{"formula": "gas-phase dissociative electron attachment e⁻ + RhCp(N2) → Rh(N2)⁻ + Cp", "xc": "ωB97M-V//ωB97X-D3(BJ)", "remark": "not checked against measurements; a ground state's spin is unsure", "thermodynamic threshold energy at 0 K [eV]": 2.52}
{"formula": "the gas-phase reaction GeCpCl3 → GeCl3 + Cp", "xc": "PBE0-D3(BJ)", "shortest Ge-C bond length to the leaving ligand in the reactant [Å]": 1.958, "maximum Ge-C distance to the leaving ligand in the reactant [Å]": 3.584, "sum of Wiberg-Mayer bond orders to the leaving ligand": 0.91, "relaxed force constant of the dissociating bond [N/m]": 224, "Bader charge of the leaving ligand in the reactant [e]": -0.24, "electronic dissociation energy to unrelaxed fragments [kJ/mol]": 308}
{"formula": "elemental silicon (Si)", "sg": "Fd-3m", "case": "K interstitial at the 90° Shockley partial dislocation, Burgers vector 1/6⟨112⟩, line along ⟨110⟩, glide plane (111), core structure: glide set, with the double-period reconstruction, one defect per 15.4 Å of line", "xc": "dielectric-dependent r2SCAN hybrid on r2SCAN geometries", "remark": "the same calculation in r2SCAN missed its lab check", "defect–dislocation interaction energy at defect charge q = +1, with attraction counted as positive [eV]": 2.88}
{"formula": "gaseous SrI2", "case": "name: strontium diiodide", "xc": "binary-encounter-Bethe (BEB) theory on Hartree-Fock orbitals with an ωB97M-V threshold", "remark": "not checked against measurements", "electron-impact total ionization cross section (TICS) at 70 eV [Å²]": 15.0, "electron-impact total ionization cross section (TICS) at 100 eV [Å²]": 13.3, "electron-impact total ionization cross section (TICS) at 200 eV [Å²]": 9.31, "electron-impact total ionization cross section (TICS) at 500 eV [Å²]": 4.96, "electron-impact total ionization cross section (TICS) at 1000 eV [Å²]": 2.89}
{"formula": "gas-phase reaction Sn(CH2SiMe3)Cl3 → SnCl3 + CH2SiMe3", "xc": "a collision-limit estimate on CCSD(T)//PBE0-D3(BJ)", "remark": "not checked against measurements", "common logarithm of an upper bound on the high-pressure-limit rate constant in s⁻¹ at 200 °C": -12.8, "common logarithm of an upper bound on the high-pressure-limit rate constant in s⁻¹ at 300 °C": -7.0, "common logarithm of an upper bound on the high-pressure-limit rate constant in s⁻¹ at 400 °C": -2.9}
{"formula": "amorphous InGaZnO4 (cooled at 270 K/ps)", "case": "O atom (bonded to 1 In and 2 Ga; 3.10 Å from the defect) at an O vacancy (charge 0; the missing O was bonded to 3 In and 1 Ga; nearest metals In at 1.5 Å, In at 2.1 Å, In at 2.4 Å, Ga at 2.8 Å and In at 3.7 Å)", "xc": "LAK on r2SCAN geometries", "remark": "such values missed their lab check; a learned potential made the glass", "oxygen-17 quadrupolar coupling C_Q [MHz]": 4.87}
{"formula": "gas-phase dissociative electron attachment e⁻ + SnH2(NCMe) → SnH2⁻ + MeCN", "case": "NCMe: acetonitrile", "xc": "B2GP-PLYP-D3(BJ)//ωB97X-D3(BJ)", "remark": "not checked against measurements", "thermodynamic threshold energy at 0 K [eV]": -0.49}
{"formula": "polar orthorhombic (Pca21) Hf0.5Zr0.5O2 with Y on 18.8% of the cation sites and compensating vacancies on 4.69% of the O sites", "case": "stress-free, one quasi-random Hf13Zr13Y6O61 cell, single domain, axis 1 the long one and 3 along the polarization as counted from fluorite", "xc": "r2SCAN+rVV10", "remark": "the polar phase is strongly distorted; a more distorted form of the stress-free polar phase is lower", "clamped-ion elastic constant C33 [GPa]": 419}
{"formula": "wurtzite GaN with Dy on 25% of the cation sites", "case": "stress-free, one quasi-random Ga36Dy12N48 cell, single domain", "xc": "DFT-r2SCAN", "remark": "the same calculation in r2SCAN+rVV10 missed its lab check", "piezoelectric strain constant d33 [pm/V]": 9.5, "piezoelectric strain constant d31 [pm/V]": -4.3, "piezoelectric strain constant d15 [pm/V]": -4.4, "d33,f of a substrate-clamped film along the c axis [pm/V]": 5.72}
{"formula": "clean GaAs(001)-c(4×4)β surface", "case": "reaction SiH4(g) → SiH3* + H* (dissociative adsorption) at the two atoms of one dimer (bare As and bare As), dimer in the middle position of its block, in-plane cell area 1.28 nm²", "xc": "r2SCAN+rVV10", "TS distance between the Si and As atoms that become bonded [Å]": 2.47, "TS distance between the H and As atoms that become bonded [Å]": 1.86, "TS bond length of the Si–H bond that is cleaved [Å]": 1.93, "lower bound on ν_imag at the transition state [1/cm]": 455}
{"formula": "Au single atom on defective free-standing 1H-MoS2 monolayer with a four-atom vacancy (1 Mo + 3 neighbouring S) cut from the upper side", "xc": "rev-vdW-DF2 on r2SCAN+rVV10 geometries", "remark": "not checked against measurements; leaving the opening costs more", "cross-layer diffusion barrier from the global-minimum site [eV]": 0.69}
{"formula": "bare Co(0001) substrate", "case": "ordered monolayer of the phosphonic acid C11H25O4P (R-PO(OH)2 → RPO3H* + ½ H2, R = 11-hydroxyundecyl)", "xc": "r2SCAN+rVV10 on rev-vdW-DF2 geometries", "remark": "this kind of calculation missed its lab check", "SAM packing density with the lowest energy per adsorbate (3.17 vs 3.81 vs 4.76) [molecules/nm²]": 3.81}